First-principles data

| compound | symmetry | system | functional | remark | result |
|---|---|---|---|---|---|
| trigonal Sc3Pd2Cu | P-3m1 | keeping the Sc3Au2Cu lattice | PBEsol | - | density of states within about 0.4 eV of the Fermi level 0.772 states/eV per atom; shear modulus (Hill average) 34.39 GPa; Young's modulus (Hill average) 91.33 GPa; elastic constant C11 137.7 GPa; elastic constant C12 66.53 GPa; elastic constant C13 62.16 GPa |
| orthorhombic NiZn2O4 | Imma | -1.5% isotropic strain within the (010) plane | r2SCAN | doubtful: the average over energy may be far from the value at the Fermi level itself, and can even change the other way | density of states within about 0.4 eV of the Fermi level 0.337 states/eV per atom |
| monoclinic Zr5TaRu8Ga2 | P2/m | +2.4% isotropic strain within the (100) plane | TASK | - | density of states within about 0.4 eV of the Fermi level 0.275 states/eV per atom |
| orthorhombic Sc8AsPBi6 | Immm | -1% isotropic strain within the (100) plane | PBEsol | - | density of states within about 0.4 eV of the Fermi level 0.277 states/eV per atom; energy relative to the unstrained cell 2.067 meV/atom; mean in-plane stress, positive in tension -1.356 GPa |
| orthorhombic ZrMo3S8 | Imm2 | +1% isotropic strain within the (010) plane | LDA | doubtful: the average over energy may be far from the value at the Fermi level itself, and can even change the other way | density of states within about 0.4 eV of the Fermi level 0.318 states/eV per atom |
| cubic MoPt12 | Im-3 | - | HSE06 | - | density of states within about 0.4 eV of the Fermi level 0.754 states/eV per atom |
| orthorhombic IrCo3Ni | Imm2 | -1% isotropic strain within the (010) plane | SOGGA | - | density of states within about 0.4 eV of the Fermi level 1.307 states/eV per atom; largest spin moment on one atom 1.628 μB |
| trigonal HfSnSe2Te2 | P3m1 | - | r²SCAN+D3(BJ) | - | density of states within about 0.4 eV of the Fermi level 0.195 states/eV per atom |